Simulation summary

With PBEsol, we obtain for a (110)-oriented surface of TiCu2Al (space group P4mm) (10.3 Å film) (remark: doubtful: it includes the strain energy of another functional's geometry) a surface energy per unit area of 1.95 J m-2.

With RPBE, we obtain for the (10-10) surface of L11 NiCu (space group R-3m) (4.3 Å film) (remark: doubtful: it includes the strain energy of another functional's geometry) a surface energy per unit area of 1.64 J m-2.

Calculations on the (001) surface of Nb4CrN5 (space group I4/mmm) (11.0 Å film) with r²SCAN (remark: not the ground state; doubtful: it includes the strain energy of another functional's geometry) yield a surface energy per unit area of 1.14 J m-2.

With PBE, we obtain for the (11-20) surface of InAl2P3 (space group P3m1) (8.0 Å film) a surface energy per unit area of 0.72 J m-2.

Calculations on a (001)-oriented surface of strontianite (strontium carbonate) (space group Pnma) (8.5 Å film) with PBE yield a surface energy per unit area of 0.55 J m-2.

With PBEsol, we obtain for a (10-10)-oriented surface of Mo3CrN4 (space group P-3m1) (12.2 Å film) (remark: doubtful) a surface energy per unit area of 2.29 J m-2.

Calculations on the (0001) surface of Sc2O3 (space group P-3m1) (22.2 Å film) with PET-OMat-S+D3(BJ) (machine-learned potential) yield a surface energy per unit area of 0.83 J m-2.

With LDA, we obtain for the (11-20) surface of ferroelectric LiTaO3 (space group R3c) (7.7 Å film) (remark: doubtful: it includes the strain energy of another functional's geometry) a surface energy per unit area of 1.75 J m-2.